DFT results

compound & space group & case & functional & remark & result \\
\hline
gas-phase dissociative ionization e⁻ + SeH(OMe) → Se(OMe) + H⁺ + 2 e⁻ & - & - & ωB97M-V//ωB97X-D3(BJ) & not checked against measurements & thermochemical onset at 0 K 16.37 eV \\
pristine MgO(100) surface & - & reaction Mg(acac)* + Hacac(g) → Mg(acac)2* + H* (on O) at a top Mg atom (originally bonded to 5 O), 1.41 nm² cell & rev-vdW-DF2//r2SCAN+rVV10 & not checked against measurements; a state may be metastable; crowded by its periodic images & energy change on ligand uptake -1.06 eV \\
bare Si(001)-(2×1) surface, biaxial strain −3.0% & - & reaction N (adatom) + Si (top layer) → N (top layer) + Si (adatom) (an adatom's exchange into the top layer), 2.22 nm² cell & r2SCAN+rVV10 & not checked against measurements & reaction energy, E(products) − E(reactants) 0.03 eV \\
aqueous-phase reaction of H3PO4 with Si(SiH3)2(OH)-SiH3 (Si cluster model) that breaks the Si-Si bond & - & 3 further explicit waters, etchant at 1 mol/L, direct path with no adduct & r2SCAN-D4/SMD//B3LYP-D4 & this method missed its lab check & ΔG(separated reactants → reactant complex) at 25 °C 13.3 kJ mol⁻¹; Gibbs energy of the transition state relative to the separated reactants (Si-O forms, Si-Si breaks and H transfer, 25 °C) 118.2 kJ/mol; Gibbs energy ΔG of the post-reactive complex relative to the reactants at infinite separation (25 °C) -65.7 kJ mol⁻¹ \\
interstitial H2 molecule in amorphous In-Ga-Zn oxide (In:Ga:Zn = 2:2:1) & - & mean over sites beside voids & DD-PBE0 + transition-state theory with r2SCAN prefactors & a learned potential made the glass; not checked against measurements & log10 of the rate per second for H2 converting to one H on a metal site and a hydroxyl, lowest-barrier path, charge 0, at 100 °C 3.4; log10 of the rate per second for H2 converting to one H on a metal site and a hydroxyl, lowest-barrier path, charge 0, at 250 °C 5.9; log10 of the rate per second for H2 converting to one H on a metal site and a hydroxyl, lowest-barrier path, charge 0, at 400 °C 7.2 \\
polar orthorhombic Hf0.75Zr0.25O2 (space group Pca2₁) & - & stress-free, one quasi-random Hf24Zr8O64 cell, uniform polarization reversal with oxygen crossing the cation planes, through Pbcm & DFT-r2SCAN & not checked against measurements & energy barrier for polarization reversal 171.6 meV per formula unit; half of the polarisation reversal 2P_s along the c-axis 68.9 μC cm⁻² \\
the reaction MoH(NH2)Cp2* + H* → Mo(NH2)Cp2* + H2* on Mo/N-terminated β-Mo2N(001) & - & - & RPBE//rev-vdW-DF2 & further bonds break past the saddle & transition-state energy relative to the separately adsorbed reactants 1.22 eV \\
MnP-type nickel monosilicide & - & Co atom occupying a Ni lattice site (Co_Ni) & RPBE & not checked against measurements & P_min, lowest principal value of the elastic dipole tensor Pij (P > 0 for expansion) -1.9 eV; second-largest principal component of the elastic dipole tensor (positive if the defect expands the lattice) -1.6 eV; P1 (elastic dipole principal values ordered P1 ≥ P2 ≥ P3, positive for dilatation of the crystal) 0.1 eV \\
beta-molybdenum disilicide & - & S atom occupying a Si lattice site (S_Si) & r2SCAN with HSE06 band edges & an unsure finite-size correction; a charge may not be stable; this method missed its lab check on levels & zero-phonon energy for electron capture at a centre of charge +1 0.30 eV \\
gas-phase DEA channel Ni(O2CH)2 + e⁻ → Ni(O2CH)⁻ + O2CH & - & - & B2GP-PLYP-D3(BJ)//ωB97X-D3(BJ) & not checked against measurements; a ground state's spin is unsure & thermochemical onset at 0 K 3.02 eV \\
bond-breaking step that turns adsorbed COH into adsorbed CO plus hydrogen adatom on Al/Sc-terminated Al3Sc(111) & - & - & rev-vdW-DF2 & - & stretched O-H bond length in the TS geometry (bond breaking) 1.29 Å; magnitude of the imaginary vibrational wavenumber at the saddle point, slab kept rigid 1443 cm-1; Bader charge on the adsorbate in the transition state (net) -1.95 e; change in forward activation energy on including zero-point energy -0.18 eV \\
Y dopant on the Hf site at the 180° (110) domain wall in orthorhombic Pca2_1 HfO2 & - & with the tetragonal pattern reversed and the polar layers in register, charge -1, defect at (0, 0, 0) of the non-polar parent's cell, one defect per 73 Å² of wall & r2SCAN+rVV10 & - & shortest yttrium bond at the most stable domain-wall position 2.17 Å; q_Bader(Y) at the most stable domain-wall site 2.24 e; shortest bond length of Y in the energetically favoured domain 2.15 Å; Bader charge on Y in the energetically favoured domain 2.24 e \\
HfO2 on SiO2 (both amorphous) & - & mean line of the regular O atoms inside the amorphous SiO2 in a stack & r2SCAN ΔSCF on HSE06 geometries & one small model of the interface; includes this model's interface dipole & O 1s binding energy shift relative to the average inside the amorphous HfO2 1.81 eV \\
La2O3 & P-3m1 & A-type structure, in shear on (0001) along [-12-10], other stresses relaxed & RPBE & the same calculation in r2SCAN missed its lab check; another distortion may set in much earlier; the functionals may not fail in the same way; the indices depend on the axes' setting, which may be turned 180° about c from the usual one & theoretical strength in shear τth (first local maximum of the Cauchy stress) 4.15 GPa \\
low-k OSG Si-C scission by F⁻(aq) with NH4⁺(aq) (cluster model Si(OSiH3)3-CH3) & - & 3 further explicit waters, etchant at 1 mol/L, its parts already together, an alternative to the lowest path found, associative path & ωB97M-V/SMD//B3LYP-D4 & this method missed its lab check & ΔG‡ at 25 °C (maximum rise in G from the reactants or any prior minimum) 182.3 kJ mol⁻¹ \\
carbon–cesium neutral-atom pair in isolation & - & lowest electronic state found, relative to the separate atoms & scalar-relativistic ωB97M-V & not checked against measurements & V(r = 0.15 Å) 10719.9 eV; V(r = 0.2 Å) 6191.8 eV; V(r = 0.25 Å) 3833.2 eV; V(r = 0.3 Å) 2527.6 eV; V(r = 0.35 Å) 1763.2 eV; V(r = 0.4 Å) 1279.5 eV \\
molybdenum phosphide (MoP) & No. 187 & suspended (11-20)-oriented film, 1.78 nm in thickness,, 11 atomic layers, 300 K, current along [1-100] & PBEsol on rescaled r2SCAN geometries & not checked against measurements; functionals differ widely on its moments & ballistic conductance per unit width for a Fermi level shift of -0.2 eV 8.09 G₀/nm; ballistic conductance per unit width for a Fermi level shift of -0.1 eV 8.56 G₀/nm; ballistic conductance per unit width for a Fermi level shift of +0.1 eV 8.42 G₀/nm; ballistic conductance per unit width for a Fermi level shift of +0.2 eV 7.16 G₀/nm \\
single N dopant replacing a host atom 2.3 Å under the Ru(10-11) surface & - & N relaxes off the site & r2SCAN+rVV10 on rescaled rev-vdW-DF2 geometries & the same calculation in rev-vdW-DF2 missed its lab check on pure metals & substitutional incorporation energy (N source: gaseous NH3 minus 3/2 H2, Ru sink: crystalline Ru) 3.78 eV; seg. energy (ref. like site at depth 4.4 Å, negative favors this site) -0.48 eV \\
the gas-phase dissociative ionization e⁻ + GeCl(NMe2) → GeCl + NMe2⁺ + 2 e⁻ & - & - & r2SCAN-D4//ωB97X-D3(BJ) & not checked against measurements; a ground state's spin is unsure; the ion is taken intact, though it has a lower isomer & thermochemical onset at 0 K 11.78 eV \\
zinc sulphide (ZnS) & No. 216 & intrinsic stacking fault (ISF) on (111), with 10×10²⁰ free holes per cm³ & LDA on r2SCAN geometries & not checked against measurements & fault energy per unit area 17.6 mJ/m² \\
vacancy-compensated Nd-doped HfO2 (monoclinic, P21/c) with 18.8% Nd on cation sites and 4.69% vacancies on O sites & - & stress-free, one quasi-random Hf26Nd6O61 cell & r2SCAN+rVV10 & - & mean Born effective charge on Nd atoms 4.11 e; mean Born effective charge on Hf atoms 5.02 e; mean Born effective charge on O atoms -2.55 e \\
L12 PdCu3 & No. 221 & - & DFT-r2SCAN & not checked against measurements & square of the Drude plasma energy, (ħω_p)² 52.2 eV² \\
amorphous SiO2 with 4.1 OH per nm² & - & reaction O-H* + Ru(cymene)(chd) → O-Ru(cymene)(chd·H)* (Ru(cymene)(chd) = (1,3-cyclohexadiene)(p-cymene)ruthenium), 1.45 nm² cell, gas at 10 Pa & transition-state theory on ωB97M-V//r2SCAN+rVV10 & r2SCAN+rVV10 missed its lab check on sticking probabilities; a lower path may exist; one patch of a glass that a learned potential made; the saddle may be that of another motion; the slab has a lower form & activation energy of the reaction from the adsorbed state, from the local Arrhenius slope at 250 °C 0.67 eV; common logarithm of the forward reaction rate coefficient (per second, from the adsorbed state) at 250 °C 5.6; log10 of the back-reaction rate constant in s⁻¹ at 250 °C 7.8; log10 of forward reaction events per site per second at 250 °C, disregarding the reverse reaction 2.9 \\
Si2N2O in non-crystalline form & - & reaction Si-O + HF → Si-F + H-O of one molecule with one Si-O bond, at one 1.64 Å bond picked as typical, with the attacked Si bonded to 1 O and 3 N, and the leaving O to 2 Si at an angle of 122° to the bond, in the product & r2SCAN+rVV10 & a learned potential made the glass; other bonds change too; the attacked bond doesn't fully break & distance between the attacked Si and the leaving O 1.90 Å; interatomic distance from the attacked Si center to the F of the reacting molecule 1.80 Å; distance between the F of the molecule and the transferred H 3.18 Å; O(leaving)–H(transferred) distance 1.00 Å \\
low-density amorphous InGaZnO4 (5.53 g/cm³) & - & In atom (neighbours O at 2.02, 2.03, 2.05, 2.21 and 2.44 Å; nearest metal Ga at 3.14 Å; 4.86 Å from the defect) at an O vacancy (charge +1; the missing O was bonded to 2 In and 2 Ga; nearest metals Ga at 1.9 Å, In at 2.1 Å, Ga at 2.5 Å, In at 2.6 Å and Ga at 3.4 Å) & LAK on r2SCAN geometries & a learned potential made the glass; this form is never the stable one in HSE06 & atomic s spin population ρs in the PAW sphere 0.004 electrons; α minus β p-electron population in the atom's PAW sphere 0.003 electrons; d contribution to the atomic spin moment inside the PAW sphere 0.000 electrons \\
gaseous GaCl2(OMe)⁻ & - & doublet, anion of: dichloro(methoxo)gallium & ωB97X-D3(BJ) & - & zero-point energy EZP 1.180 eV; lowest harmonic wavenumber ν̃_min 54 cm-1; highest harmonic frequency ω_max 3024 cm-1 \\
alpha-TeO2 & P41212 & interstitial Zn & DFT-r2SCAN & - & distance between Zn and its nearest neighbor O in the +2 charge state 1.95 Å; distance between Zn and its nearest neighbor O in the 0 charge state 1.91 Å \\
pyridine adsorbed on bare bixbyite In2O3(111) & - & coverage 0.56 per nm², intact & ωB97M-V//r2SCAN+rVV10 & - & adsorption energy, negative when adsorption is favourable -1.42 eV \\
reaction Ta(CH3)* → Ta* + CH3* on N-terminated ε-TaN(10-11) & - & - & rev-vdW-DF2 & this method puts whole depositions too far uphill & ΔE of reaction with adsorbates at infinite separation 0.44 eV \\
Si–Si bond scission by HF2⁻ in water for the silicon model cluster SiH2(OH)–Si(OH)3 & - & 3 further explicit waters, etchant at 1 mol/L, associative path & B3LYP-D4/C-PCM & this method missed its lab check; B3LYP-D4 and ωB97M-V disagree, so the saddle may be misplaced & ΔG(lower → upper point) at T = 25 °C using the barrier-determining pair from ωB97M-V 103.2 kJ mol⁻¹ \\
Mn at the coincidence interface of Cu(111) with Ta-terminated WC-type TaN(0001) & - & substituting for Cu 1.1 Å from the interface plane, one solute atom per 0.66 nm², matched at 4:3 surface cells, rotated by 30°, TaN strained by -0.6% and -0.6% & DFT-r2SCAN & not checked against measurements; an idealized interface, with no sites tried inside the TaN & impurity segregation energy with respect to the substitutional position in bulk Cu (negative = attractive) 0.09 eV \\
zinc blende gallium arsenide & No. 216 & Ba atom occupying a Ga lattice site (Ba_Ga) & r2SCAN with HSE06 band edges & not converged with the cell's size; spin-orbit coupling matters here, and is left out; this method missed its lab check & (+/0) level relative to the valence band maximum 0.24 eV; (+/0) level's depth below the conduction band minimum 1.12 eV \\